First-principles data

Interstitial Al in Al4SnO7 [Pmn21] was studied in HSE06 (remark: further charges may be stable), where its transition level above valence band (+3/+2) equals 1.44 eV, its transition level below conduction band (+3/+2) equals 3.23 eV, its transition level above valence band (+2/+1) equals 2.36 eV and its transition level below conduction band (+2/+1) equals 2.31 eV. Cu on Be's site in RbBe2P3O10 [C2/c] was studied in HSE06, where its transition level above valence band (+1/0) equals 0.34 eV, its transition level below conduction band (+1/0) equals 7.25 eV, its transition level above valence band (0/-1) equals 4.41 eV and its transition level below conduction band (0/-1) equals 3.19 eV. A Zr-for-Y substitution (ZrY) in Br6CaLiY [P-31c, trigonal] was studied in HSE06, where its transition level above valence band (+1/0) equals 2.98 eV, its transition level below conduction band (+1/0) equals 2.23 eV, its transition level above valence band (0/-1) equals 4.43 eV and its transition level below conduction band (0/-1) equals 0.79 eV. An O-for-Cl substitution (OCl) in C10Cl8 (octachloronaphthalene) [P2_1/c, monoclinic] (Wyckoff 4e, x = 0.25, y = 0.57, z = 0.26) was studied in HSE06, where its transition level above valence band (0/-1) equals 1.89 eV and its transition level below conduction band (0/-1) equals 1.03 eV. Within r2SCAN with HSE06 band edges, Sm on Hg's site in CuHg2AlS4 [I-4] (site 2c at 0 0.5 0.25) (remark: 4f levels left out) is found to have a transition level above valence band (+1/0) of 1.33 eV and a transition level below conduction band (+1/0) of 0.01 eV. The C self-interstitial (C_i) in 4H-silicon carbide was studied in HSE06, where its transition level above valence band (-1/-2) equals 2.75 eV and its transition level below conduction band (-1/-2) equals 0.39 eV. Within HSE06, Al on Si's site next to Au on Si's site in diamond cubic Si [Fd-3m] is found to have a transition level above valence band (+1/0) of 0.16 eV, a transition level below conduction band (+1/0) of 0.99 eV, a transition level above valence band (0/-1) of 0.59 eV, a transition level below conduction band (0/-1) of 0.55 eV, a transition level above valence band (-1/-2) of 0.99 eV and a transition level below conduction band (-1/-2) of 0.16 eV. A Sb-on-Al antisite defect (SbAl) in Al2AsSb [I-42d, tetragonal] was studied in r2SCAN+rVV10 with HSE06 band edges, where its transition level above valence band (+2/+1) equals 0.55 eV, its transition level below conduction band (+2/+1) equals 1.28 eV, its transition level above valence band (+1/0) equals 0.97 eV, its transition level below conduction band (+1/0) equals 0.86 eV, its transition level above valence band (0/-1) equals 1.80 eV and its transition level below conduction band (0/-1) equals 0.03 eV. Within r2SCAN with HSE06 band edges, a Cl-for-S substitution (ClS) in spinel magnesium scandium sulfide is found to have a transition level above valence band (+1/0) of 2.59 eV and a transition level below conduction band (+1/0) of 0.04 eV. A P vacancy (VP) in Cd2P4SiSn [I-4, tetragonal] was studied in r2SCAN with HSE06 band edges, where its transition level above valence band (+1/0) equals 0.96 eV, its transition level below conduction band (+1/0) equals 1.00 eV, its transition level above valence band (0/-1) equals 1.20 eV and its transition level below conduction band (0/-1) equals 0.75 eV. Within DD-RSH-CAM, Ba on Au's site in K2Au2SnS4 [P-1] (site 2i at 0.47 0.28 0.18) is found to have a transition level above valence band (+1/-1) of 2.74 eV and a transition level below conduction band (+1/-1) of 0.73 eV. Within r2SCAN+rVV10 with HSE06 band edges, a S vacancy (VS) in H10N6P2S [P2_1/c, monoclinic] is found to have a transition level above valence band (+2/+1) of 0.97 eV, a transition level below conduction band (+2/+1) of 4.68 eV, a transition level above valence band (+1/0) of 1.30 eV, a transition level below conduction band (+1/0) of 4.35 eV, a transition level above valence band (0/-1) of 5.29 eV and a transition level below conduction band (0/-1) of 0.36 eV. Within HSE06, the Hf self-interstitial (Hf_i) in Bi6HfO16P2 [C2, monoclinic] (remark: further charges may be stable) is found to have a transition level above valence band (+5/+4) of 0.58 eV, a transition level below conduction band (+5/+4) of 3.54 eV, a transition level above valence band (+4/+2) of 2.02 eV, a transition level below conduction band (+4/+2) of 2.10 eV, a transition level above valence band (+2/+1) of 3.74 eV and a transition level below conduction band (+2/+1) of 0.37 eV. Within HSE06, a N-for-O substitution (NO) in SrSc2O4 (strontium scandate) [Pnma, orthorhombic] (Wyck. 4c, x/a = 0.29, y/b = 0.25, z/c = 0.84) (remark: further charges may be stable) is found to have a transition level above valence band (+3/+2) of 0.16 eV, a transition level below conduction band (+3/+2) of 4.99 eV, a transition level above valence band (+2/0) of 0.90 eV, a transition level below conduction band (+2/0) of 4.25 eV, a transition level above valence band (0/-1) of 1.93 eV and a transition level below conduction band (0/-1) of 3.22 eV. Cd vacancy in RbCdCl3 [Pnma] was studied in HSE06 (remark: further charges may be stable), where its transition level above valence band (+2/0) equals 0.73 eV, its transition level below conduction band (+2/0) equals 4.39 eV, its transition level above valence band (0/-2) equals 1.98 eV and its transition level below conduction band (0/-2) equals 3.14 eV. A Cl-for-O substitution (ClO) in β-potassium carbonate (Wyck. 8f, x/a = 0.17, y/b = 0.4, z/c = 0.69) was studied in HSE06, where its transition level above valence band (+1/0) equals 2.95 eV, its transition level below conduction band (+1/0) equals 2.84 eV, its transition level above valence band (0/-1) equals 3.57 eV and its transition level below conduction band (0/-1) equals 2.22 eV. A P vacancy (VP) in AsPSnZn [I2_12_12_1, orthorhombic] was studied in r2SCAN with HSE06 band edges (remark: further charges may be stable), where its transition level above valence band (0/-1) equals 0.69 eV and its transition level below conduction band (0/-1) equals 0.44 eV. The Sb self-interstitial (Sb_i) in MgAgSb (magnesium silver antimonide) [I-4c2, tetragonal] was studied in r2SCAN with HSE06 band edges (remark: further charges may be stable), where its transition level above valence band (0/-1) equals 0.00 eV and its transition level below conduction band (0/-1) equals 0.29 eV. Measurements on Ga2O3 (β, C2/m) find a defect level below the conduction band of 28 meV (for Si, shallow donor, neutral state of negative-U donor; Si assignment proposed, EPR temperature dependence) and a defect level below the conduction band of 0.031 eV (single crystal, for Si, donor, Si concentration 1.4e17 cm-3, temperature-dependent Hall effect). Within HSE06, Si on Ga's site in β-Ga2O3 [C2/m] (site 4i at 0.09 0 0.29) is found to have a transition level above valence band (+1/0) of 4.18 eV and a transition level below conduction band (+1/0) of 0.03 eV. Within DD-RSH-CAM, a W-for-Ta substitution (WTa) in Ba4O9Ta2 [P6_3/m, hexagonal] is found to have a transition level above valence band (+1/0) of 5.06 eV, a transition level below conduction band (+1/0) of 2.07 eV, a transition level above valence band (0/-1) of 5.87 eV and a transition level below conduction band (0/-1) of 1.26 eV. A F-for-O substitution (FO) in LaCuOSe (lanthanum copper oxyselenide) [P4/nmm, tetragonal] was studied in HSE06 (remark: further charges may be stable), where its transition level above valence band (+1/0) equals 2.69 eV and its transition level below conduction band (+1/0) equals 0.02 eV. A N-for-O substitution (NO) in Lu2SiO5 (LSO) [P2_1/c, monoclinic] (Wyckoff 4e, x = 0.29, y = 0.06, z = 0.3) was studied in r2SCAN with HSE06 band edges, where its transition level above valence band (+1/0) equals 1.32 eV, its transition level below conduction band (+1/0) equals 5.02 eV, its transition level above valence band (0/-1) equals 2.29 eV and its transition level below conduction band (0/-1) equals 4.06 eV. F on O's site in Cs3LiTi7O16 [P1] (site 1a at 0.15 0.44 0.23) was studied in r2SCAN with HSE06 band edges (remark: further charges may be stable; Its formation energy is below zero at every Fermi level, so either the crystal takes up this defect in bulk, or a competing phase that would limit it isn't listed), where its transition level above valence band (+1/0) equals 3.68 eV and its transition level below conduction band (+1/0) equals 0.88 eV. Within DD-RSH-CAM, a Se vacancy (VSe) in S3SeSr4 [C2/m, monoclinic] (remark: further charges may be stable) is found to have a transition level above valence band (+2/+1) of 2.11 eV, a transition level below conduction band (+2/+1) of 1.94 eV, a transition level above valence band (+1/0) of 3.26 eV and a transition level below conduction band (+1/0) of 0.78 eV. Within r2SCAN with HSE06 band edges, N on O's site in BaIn2O4 [P21/m] (site 2e at 0.15 0.25 0.07) (remark: further charges may be stable) is found to have a transition level above valence band (+3/0) of 1.18 eV, a transition level below conduction band (+3/0) of 2.52 eV, a transition level above valence band (0/-1) of 1.81 eV and a transition level below conduction band (0/-1) of 1.90 eV. A Fe-for-Al substitution (FeAl) in Al17N3O21 [P1, triclinic] (at (0.0, 1.0, 0.51), Wyckoff 1a) was studied in HSE06, where its transition level above valence band (0/-1) equals 2.26 eV, its transition level below conduction band (0/-1) equals 3.61 eV, its transition level above valence band (-1/-2) equals 5.71 eV and its transition level below conduction band (-1/-2) equals 0.16 eV. Within HSE06, F on Te's site in Cu2MgSiTeSe3 [Cm] is found to have a transition level above valence band (+1/-1) of 1.24 eV and a transition level below conduction band (+1/-1) of 0.54 eV. Within r2SCAN with HSE06 band edges, P vacancy in ZnAlPSe [R3m] (remark: further charges may be stable) is found to have a transition level above valence band (+3/+1) of 0.67 eV, a transition level below conduction band (+3/+1) of 2.24 eV, a transition level above valence band (+1/0) of 1.48 eV, a transition level below conduction band (+1/0) of 1.43 eV, a transition level above valence band (0/-1) of 1.67 eV and a transition level below conduction band (0/-1) of 1.24 eV. Within HSE06, a Cd vacancy (VCd) in AgCd2GaSe4 [I-42m, tetragonal] (remark: further charges may be stable) is found to have a transition level above valence band (-1/-2) of 0.59 eV and a transition level below conduction band (-1/-2) of 0.85 eV. Within r2SCAN with HSE06 band edges, a C-for-O substitution (CO) in Li2O (lithium oxide) [Pnma, orthorhombic] (remark: further charges may be stable) is found to have a transition level above valence band (-1/-2) of 4.93 eV and a transition level below conduction band (-1/-2) of 2.56 eV. Within r2SCAN with HSE06 band edges, a S vacancy (VS) in Ga2SSi [I-42d, tetragonal] (remark: further charges may be stable) is found to have a transition level above valence band (+2/0) of 0.58 eV, a transition level below conduction band (+2/0) of 1.54 eV, a transition level above valence band (0/-2) of 1.27 eV and a transition level below conduction band (0/-2) of 0.85 eV. Within r2SCAN+rVV10 with HSE06 band edges, an O-for-P substitution (OP) in CaP2Sr [P-62m, hexagonal] (Wyckoff 2e, x = 0, y = 0, z = 0.19) is found to have a transition level above valence band (0/-1) of 0.06 eV and a transition level below conduction band (0/-1) of 1.07 eV.